First-principles data

## hydrogen-passivated Si(100)-2×1 surface with one hydrogen atom on each dimer atom, etch step H(g) → H (on the site's neighbour Si), with the surface's Si-Si parted (the first reaction of H• near the Sn-Si back bond of (*Si)2(*SiH)SnH; Sn in place of the reacting Si atom), simulation box with 1.18 nm² in-plane area
r²SCAN+rVV10 results
remark: its k-points omit Γ, so the gap may be too wide
slab HOMO energy vs. vacuum before the reaction step: -5.16 eV
vacuum-aligned LUMO level of the starting slab: -3.50 eV

## hydroxylated Al2O3(0001) of the α phase, with 15.3 bridging OH groups per nm², reaction O-H* + O-In(OH)2* → (O)2In(OH)* + H2O (condensation; following O-H* + InMe3 → O-InMe2* + CH4 and then O-InMe2* + H2O → O-InMe(OH)* + CH4 and then O-InMe(OH)* + H2O → O-In(OH)2* + CH4; the grafted In is bonded to one O and two OH of the surface), simulation box cross-sectional area: 1.37 nm2
r²SCAN+rVV10 results
slab HOMO energy vs. vacuum before reaction: -5.77 eV
E_LUMO − E_vac of the slab before reaction: -1.25 eV
surface-normal dipole of the simulation cell at the TS minus that of the surface before reaction (positive outwards): 0.06 e Å

## hydroxylated m-ZrO2(-111) surface with 4.5 nm⁻² of bridging OH, reaction O-H* + ZnEt2 → O-ZnEt* + C2H6 (first ligand exchange), simulation box cross-sectional area: 1.33 nm2
r²SCAN+rVV10 results
slab HOMO energy vs. vacuum before reaction: -6.53 eV
E_LUMO − E_vac of the slab before reaction: -2.10 eV
position of the slab's highest filled level on the vacuum scale following the reaction and release of any volatile product: -6.11 eV
position of the reacted slab's lowest empty electronic state relative to E_vac after release of any product gas: -2.01 eV